Simulation summary

| Crystal | Symmetry | Case | Method | Remark | Result |
|---|---|---|---|---|---|
| amorphous multicomponent oxide with In, Ga and Zn cations in a mole ratio of 1:2:1 | - | O atom (bonded to 1 In and 2 Ga; to 1 In, 2 Ga and 1 Zn without the defect; 2.56 Å from the defect) at an O vacancy holding one H (charge -1; as H on metal; the missing O was bonded to 2 In, 1 Ga and 1 Zn; nearest metals Zn at 1.9 Å, In at 2.3 Å, In at 2.3 Å, Ga at 2.5 Å and In at 3.4 Å) | DFT-r2SCAN | such values missed their lab check; a learned potential made the glass; it may ionize in a larger cell; metals trap two of the electrons, and in HSE06 such forms are almost never as stable as charge +1 | ¹⁷O quadrupolar coupling constant C_Q 4.97 MHz; EFG asymmetry parameter η 0.52 |
| C dangling bond (three Si back bonds) near the interface of SiO2 with the polar faces of 4H-SiC | - | 0.8 Å into the 4H-SiC from interface 2, the C face, (000-1), of 4H-SiC against SiO2, total charge +1, reaction: among the atoms of C-H + H in a bond of the channel, a step that breaks C-H and Si-H and forms C-H and C-Si | HISS | one path at one site in one model; the products have a lower arrangement; the same calculation in HSE06 missed its lab check | reaction energy, ΔE 0.11 eV |
| corundum (Al2O3) | - | Si_Al-Ca_Al pair, charge +1, spin 1/2, about C1 symmetry, nucleus: Si with 6 O at 1.80 to 1.84 Å, part of the defect, 5.28 Å from the atom with the most spin | DFT-HSE06 | - | integrated spin magnetization in the atom's Voronoi volume 0.000 electrons |
| alpha-Ge | - | Cu_Ge, at the measured lattice, charge -1, spin 1, about C3v symmetry, nucleus: Ge with 1 Cu at 2.35 Å and 3 Ge at 2.44 to 2.46 Å, 2.35 Å from the atom with the most spin, mean of 3 alike | DD-PBE0 on HSE06 geometries | the ground state is unsure; probably depends on the cell's size; sensitive to the k-mesh | integrated spin magnetization in the atom's Voronoi volume 0.141 electrons |
| 4H-SiC | P63mc | P on C's site next to interstitial O, 4H polytype, charge 0, spin 1/2, on the quasi-cubic site of C, about C1 symmetry, nucleus: P with 1 O at 1.56 Å and 3 Si at 2.11 to 2.14 Å, part of the defect, 2.91 Å from the atom with the most spin | r²SCAN on HSE06 geometries | this charge is never the stable one; probably depends on the cell's size; sensitive to the k-mesh | integrated spin magnetization in the atom's Voronoi volume 0.055 electrons |
| GaAs (F-43m) with Ca on 1.56% of the Ga sites (3.4×10²⁰ cm⁻³) | - | periodic array of neutral dopants, at the undoped r2SCAN lattice, no spin-orbit coupling | TASK on r²SCAN geometries | the same calculation in HSE06 missed its lab check | rigid-band blue shift of the absorption edge of the undoped host at the same hole density 0.284 eV; rigid-band optical mass of the undoped host at the same hole density 0.385 m_0; unscreened Drude plasma frequency of the pure host with equivalent rigid-band hole doping 1.11 eV |
| amorphous Si3N4 with 4.3 NH2 and 4.3 NH per nm² | - | etch step (*N)SiF3 + HF(g) + HF(g) → *NH + HF(g) + SiF4(g) (HF breaking the last Si-N back bond, with a second HF as the proton's relay; once the site has reacted with 2 HF), at the Si that starts bonded to F at 1.57, F at 1.58, F at 1.59 and N at 1.68 Å, whose 1.68 Å bond breaks, 1.16 nm² cell | HSE06-D3(BJ)//r²SCAN+rVV10 | not checked against measurements; its edge-sharing tetrahedra may be unusually reactive; one patch of a glass that a learned potential made; one site of one small amorphous model; the reference surface relaxed to a lower form; the surface is metastable, as it has a lower form | energy of the separated products relative to the separated reactants -0.37 eV |
| a-In-Ga-O (cation ratio In:Ga = 1:5) | - | Ga atom (bonded to 4 O at 1.79 to 1.91 Å), sample 8, generated by quenching, no defect introduced | LAK on r²SCAN geometries | such values missed their lab check; a learned potential made the glass | ⁷¹Ga quadrupole coupling C_Q (eQV_zz/h) -20.7 MHz |
| SiO2 α-quartz (0001) with 9.7 geminal Si–OH per nm², following replacement of 9.7 OH per nm² with Cl | - | one impact of a neutral 25 eV Ar atom, normal incidence, impact parameters 1.93 Å to Cl (0.7 Å above the surface) and 0.54 Å to O (1.4 Å below), slab at 0 K, depth measured from the topmost host atom, positive inward | r²SCAN molecular dynamics | one trajectory, not a mean | depth of the projectile at t = 39.6 fs 0.00 Å; depth of the projectile at t = 116.7 fs 1.35 Å; depth of the projectile at t = 228.9 fs 1.11 Å; depth of the projectile at t = 354.8 fs 0.62 Å; depth of the projectile at t = 518.5 fs 0.25 Å |
| H/Si(100)-(2×1) at 1 ML coverage (one H on each dimerized Si) | - | band of the symmetric N-C stretch of CH3 bonded to N (mixed with the rock of CH3 bonded to N; one mode per cell) at the reacting site after the step Si-H* + Mo(NtBu)2(NMe2)2 → Si-Mo(NtBu)2(NMe2)* + HNMe2, 1.2 nm² surface cell | DFT-PBEsol | not checked against measurements; the product may have lower forms; rough, from few k-points | IR band intensity per simulation cell (sum over both field directions parallel to the surface) 120 km/mol |
| shorted capacitor of polar (Pca21) Hf0.5Zr0.5O2 (001) on Ti-ended TiN(111) and under Ta-ended TaN(111) | - | 8 cation planes thick, ordered alloy, rock-salt TiN and rock-salt TaN strained to fit the film, abrupt single-domain model, polarization counted from cubic fluorite | spin-polarized r²SCAN+rVV10 on geometries relaxed without spin | not checked against measurements; an electrode reconstructed | energy difference between the two polarisation directions (upward minus downward) -0.46 J m⁻² |
| a-Si2N2O with coverages of 1.7 nm⁻² for NH2, 3.4 nm⁻² for OH and 3.4 nm⁻² for NH | - | etch step (*O)2Si(OH)2 + H2O(g) → (*O)Si(OH)3 + *OH (H2O breaking the Si-O back bond; once the site has reacted with 1 H2O), initial d(Si-O) = 1.60, 1.63, 1.63, 1.63 Å at the reacting Si, 1.60 Å bond broken, cell area 1.18 nm² | RPBE//r²SCAN+rVV10 | not checked against measurements; its edge-sharing tetrahedra may be unusually reactive; one patch of a glass that a learned potential made; one site of one small amorphous model; the surface is metastable, as it has a lower form | product energy minus the sum of the isolated reactant energies -0.82 eV |
| acetylacetone (enol) adsorbed on GaN(0001), with three Cl for every four top Ga atoms | - | molecular adsorbate, areal density 0.95 nm⁻² | r²SCAN+rVV10 | the slab has an unscreened polarization field | net QTAIM charge of the adsorbate 0.00 e; VL shift upon adsorption -0.18 eV |
| m-Hf0.5Zr0.5O2 (010) slab in vacuum (P21/c, 6 cation layers) | - | Hf and Zr ordered on alternate planes, bare slab biaxially strained by +3% | HSE06 on r²SCAN+rVV10 geometries | not checked against measurements; the k-mesh can miss a band edge | ionisation energy (mean of both faces) 8.68 eV; electron affinity referenced to the mean vacuum level of the two surfaces 3.69 eV |
| the reaction CH3CH2OH* → CH3CH2O* + H* on Ru(0001) precovered with 1.3 dmbd per nm² | - | 1.59 nm² cell, dmbd: 2,3-dimethylbutadiene | harmonic transition-state theory on RPBE//rev-vdW-DF2 | the reactant is unbound in this method, so this means little | log10(k1/s⁻¹), forward step, T = 200 °C 6.3; log10(k1/s⁻¹), forward step, T = 300 °C 7.5; log10(k1/s⁻¹), forward step, T = 400 °C 8.3 |
| GaN (wurtzite), Sr content 12.5% and Ge content 12.5% of cation sites | - | cell relaxed to zero stress, single Ga36Sr6Ge6N48 SQS, lowest-energy polarization inversion path found with no imposed uniformity, 48 f.u. | DFT-PBEsol | not checked against measurements | energy barrier for polarization reversal 88.0 meV per formula unit |
| second transition state in the aqueous cleavage of the Si-O bond of SiH(SiH3)2-OH (a cluster model of silicon) by water (helped by H3PO4) | - | 3 further explicit waters, etchant at 1 mol/L, associative path; at this point: Si-O breaks and H transfer | ωB97M-V/SMD//B3LYP-D4 | - | WBI of the Si–O bond to the leaving group 0.21; IAO charge on the central Si atom 0.61 e; charge of the departing O atom in the intrinsic atomic orbital basis -0.74 e |
| Al3InP4 | P-43m | Sc_Al, ordered alloy, chemical potentials referenced to the elemental phases | r²SCAN with HSE06 band edges | not checked against measurements | defect formation enthalpy with the Fermi energy at midgap -0.47 eV; thermodynamically stable charge state at EF = E_VBM + Eg/2 0.00 e |
| TiN(111), with a full layer of F in the places of the next N | - | band of the symmetric Ti-F stretch of F bonded to three Ti (the higher in wavenumber of 2 such; one mode per cell), 0.9 nm² cell | rev-vdW-DF2 | such values missed their lab check in r2SCAN+rVV10; an idealized termination | harmonic vibrational wavenumber ν̃ 498 cm⁻¹ |
| HF2⁻ etching of the Si–Sb bond of Si(OH)3–SbH2 in water, a cluster representation of antimony-doped silicon | - | 3 extra explicit H2O, [etchant] = 1 M, associative pathway | ωB97M-V/C-PCM//B3LYP-D4 | this method missed its lab check | Gibbs free energy barrier at 25 °C (largest rise from the reactants or any preceding minimum) 51.0 kJ/mol; log₁₀(k_TST/s⁻¹) per bond (25 °C, [etchant] = 1 M) 3.9 |
| interstitial O near the interface of SiO2 on Si0.5Ge0.5(001) strained to Si | - | 0.9 Å into the Si0.5Ge0.5 from interface 2, bonded to 1 Ge + 1 Si at charge 0, bonded to 2 Si at charge -2 | DFT-HSE06 | one site in one model | total spin magnetic moment (q = 0) 0.00 μ_B; d(O–Si), shortest bond of the O atom, q = 0 1.596 Å; partial charge of the oxygen atom from intrinsic atomic orbitals, charge state 0 -0.88 e |
| monoclinic HfO2 | P21/c | S on O's site next to a vacancy of O, on the O site with 3 Hf neighbours at a mean 2.08 Å and the O site with 3 Hf neighbours at a mean 2.08 Å, net spin 1 μB at charge +3 and 0 μB at charge +2, in a metastable form at charge +3 | DFT-r2SCAN | it has rearranged away from the named sites; one charge is never the lowest (negative U); from an extrapolated curve; such values missed their lab check | E(q = +3, Req of q = +2) − E(q = +3, Req of q = +3) 0.78 eV; Huang-Rhys parameter for charge state +3, from the relaxed geometry of charge state +2 25 |
| rhombohedral LaAlO3 | R-3c | Mg on Al's site next to interstitial H, charge -2, C1 symmetry | RPBE at r²SCAN's lattice | may depend on the cell's size and k-points | average distance between the defect H atom and 2 neighboring La atoms 2.002 Å |
| clean rutile TiO2(110) surface | - | etch step NF3(g) → 2 F (each on 1 Ti) + NF (on 1 O), with the surface's Ti-O parted (NF3 breaking its N-F bond), 1.15 nm² supercell | r²SCAN+rVV10 | sensitive to the slab's thickness | fluorine-nitrogen distance in the transition-state geometry, for the bond that breaks 1.84 Å; lower-bound estimate of the imaginary harmonic frequency at the transition state 234 cm⁻¹ |
| neutral hydrolysis of the Si–O bond in the Ti silicate model cluster Si(OH)3-OTi(OH)3 in water | - | neat H₂O, associative path, 3 added explicit H₂O | ωB97M-V/SMD//B3LYP-D4 | this method missed its lab check; the metal has fewer neighbors than in many solids, so may react far more easily than its film; the metal may hold too few waters; forms with a further bridge, which can be much lower, were left out | gas-phase electronic energy term in the Gibbs free energy barrier ΔG‡ at 25 °C 64.7 kJ/mol; ΔΔG‡_solv (continuum model, 25 °C) -17.0 kJ/mol; ZPE contribution to ΔG‡ at 25 °C 6.4 kJ/mol; thermal contribution to the activation enthalpy (excluding zero-point energy) at 25 °C -4.7 kJ/mol; entropic contribution (−TΔS‡) to the Gibbs free energy of activation at 25 °C 12.5 kJ/mol |
| TS3 (aq.) of Si-O bond hydrolysis in cluster Si(OH)F2-OSiH3 modelling SiO2 by neutral water | - | 4 further explicit waters, in pure water, associative path; at this point: H transfer | ωB97M-V/SMD//B3LYP-D4 | - | WBI of the Si–O bond to the leaving group 0.44; IAO charge on the central Si atom 1.96 e; charge of the departing O atom in the intrinsic atomic orbital basis -0.92 e |
| aqueous HF attack on the Si-H bond of SiH2(SiH3)-H, a cluster model of silicon, in the presence of H3O⁺ | - | reactants plus 3 explicit H2O, preformed etchant complex conc. 1 M, direct non-adduct route | ωB97M-V/SMD//B3LYP-D4 | this method missed its lab check; the change with temperature is unreliable | Gibbs free energy barrier at 80 °C (largest rise from the reactants or any preceding minimum) 108.6 kJ/mol; log10 of the per-bond transition state theory rate in s⁻¹ at 80 °C with 1 M preformed etchant complex -3.2 |
| α-WB | - | (110) surface orientation, in-plane transport direction orthogonal to [1-10], no grain boundaries, purely diffuse surface scattering | r²SCAN + a Boltzmann size-effect model | not checked against measurements; its bulk resistivity comes from a calculation that missed its lab check | thin-film resistivity at 295 K and 5 nm thickness 32.7 micro-ohm cm; thin-film resistivity at 295 K and 10 nm thickness 25.8 micro-ohm cm; thin-film resistivity at 295 K and 20 nm thickness 22.1 micro-ohm cm |
| an N dangling bond (backed by two Si) with added H near the interface of Si3N4 on the polar faces of GaN | - | 2.7 Å into the amorphous Si3N4 from interface 1, the Ga face, (0001), of GaN against Si3N4 | DFT-HSE06 | one site in one model | total spin magnetic moment (q = 0) 0.00 μ_B |
| a-In-Zn-O (cation ratio In:Zn = 2:1) | - | O atom (bonded to 4 Zn at 1.92 to 1.99 Å), sample 3, generated by quenching, no defect introduced | LAK on r²SCAN geometries | such values missed their lab check; a learned potential made the glass; the sign means little, as η is near 1 | ¹⁷O quadrupolar coupling constant C_Q 1.05 MHz |
| amorphous Ga2O3 | - | Ga atom (neighbours O at 1.91, 1.91, 1.92 and 1.99 Å; H at 1.64 Å; nearest metal Ga at 2.75 Å; 1.64 Å from the defect) at an O vacancy with one H 2.6 Å away (charge -1; as H on metal; the missing O was bonded to 4 Ga; the metals nearest to the vacant site are Ga at 1.5 Å, Ga at 1.8 Å, Ga at 2.3 Å, Ga at 2.3 Å and Ga at 3.3 Å) | LAK ΔSCF on r²SCAN geometries | not checked against measurements; a learned potential made the glass; metals trap two of the electrons; without the cell's charged background, about 0.2 eV higher per unit of positive charge | Ga 2p core-level binding energy shift relative to the Ga average in the defect-free film -0.28 eV |
| AlTi | P4/mmm | L1_0 phase under (001) equibiaxial tension with the out-of-plane stress relaxed | RPBE | past the first instability in r2SCAN | true stress averaged over the two in-plane directions at ε_biax = 8% 8.36 GPa; true stress averaged over the two in-plane directions at ε_biax = 9% 8.47 GPa; true stress averaged over the two in-plane directions at ε_biax = 9.5% 8.31 GPa; true stress averaged over the two in-plane directions at ε_biax = 10% 7.92 GPa |